Formula & Symmetry & Case & Method & Result & experimental value \\
\hline
SnSi4C5 & Cm & neutral Si vacancy (site 3 of 4), 30-atom cell, from the pure elements & SevenNet-l3i5 (machine-learned potential) & energy of formation 6.96 eV & - \\
titanium(IV) oxide-II (100) & - & 11.3 Å thick film & PBE0 & E_vac − E_CBM 4.50 eV & TiO2 (rutile, P42/mnm): electron affinity = 3.9 eV (approximate) \\